Calculated properties

compound  space group  case  functional  remark  result
triclinic Hg<sub>3</sub>Bi<sub>2</sub>I<sub>2</sub>  P-1  -  DFT-LDA  -  DOS within ~0.2 eV of E<sub>F</sub> 0.066 states/eV per atom
tetragonal CoPdCu<sub>2</sub>N  P4/mmm  -  DFT (PBEsol)  -  net magnetic moment μ 0.3 μ_B/atom
monoclinic AlPS<sub>2</sub>Se<sub>2</sub>  C2  -  SCAN  doubtful: it includes the strain energy of another functional's geometry  formation energy per atom -0.6 eV per atom
Ti3Mn3Ir2RhSn3  Imm2  -  r2SCAN+rVV10  -  formation energy per atom -0.4 eV per atom
orthorhombic BaZnO<sub>2</sub>  Cmcm  (010) plane strained biaxially by +3%  N12-SX  -  calculated energy gap 3.8 eV
trigonal RbSnInBr<sub>6</sub>  P312  -  DFT (PBEsol)  -  VRH shear modulus G 3.16 GPa; Hill-averaged Young's modulus 8.65 GPa; elastic stiffness constant C<sub>11</sub> 21.27 GPa; elastic stiffness constant C<sub>12</sub> 15.87 GPa; elastic stiffness constant C<sub>13</sub> 8.42 GPa; elastic stiffness constant C<sub>33</sub> 8.91 GPa
orthorhombic SiGeO<sub>4</sub>  Pnc2  -  HSE06 hybrid DFT  -  calculated energy gap 5.5 eV
tetragonal V<sub>3</sub>Cu<sub>2</sub>  I4/mmm  P = 4 GPa  MACE-MPA-0 (machine-learned potential)  -  lowest q = 0 optical phonon frequency ν<sub>opt</sub> (minus sign if imaginary) 122.6 cm⁻¹
MoPt2-type WPt<sub>2</sub>  -  (001) plane strained biaxially by +3%  r2SCAN+D3(BJ)-ATM  -  DOS within ~0.2 eV of E<sub>F</sub> 0.544 states/eV per atom; average v<sub>F</sub> 5.645 10⁵ m/s; strain energy 49.02 meV per atom; average in-plane stress (tensile positive) 16.41 GPa
RbNa4CuO2Se  P4/mmm  -  DFT (PBEsol)  -  elastic stiffness constant C<sub>13</sub> 14.61 GPa; elastic stiffness constant C<sub>33</sub> 90.95 GPa; elastic stiffness constant C<sub>44</sub> 7.68 GPa; isotropic Poisson ratio (VRH) 0.297; longitudinal wave velocity of the polycrystalline aggregate 4.268 km/s; speed of sound (shear waves, polycrystal) 2.292 km/s
orthorhombic Y<sub>2</sub>Ir<sub>2</sub>In  Immm  (100) plane strained biaxially by -1.5%  PET-OMAD-S (machine-learned potential)  without LO-TO splitting  maximum zone-center phonon frequency (no LO-TO splitting) 198 cm⁻¹
rhombohedral Cd<sub>2</sub>HfSnO<sub>6</sub>  R3  -  DFT (PBEsol)  -  effective mass of electrons 0.26 m_0